First-principles data

With optB88-vdW//rev-vdW-DF2, we obtain for Ti8C5 in R-3m, #166 (remark: not checked against measurements) a ΔfH at T = 298 K within the harmonic approximation of -0.815 eV/atom.
Calculations on the gas-phase dissociative electron attachment e⁻ + HCOOMe → OCH3 + HCO⁻ (parent molecule: methyl formate) with ωB97M-V//ωB97X-D3(BJ) (remark: not checked against measurements) yield a minimum energy thermochemically required for the reaction at 0 K of 3.85 eV.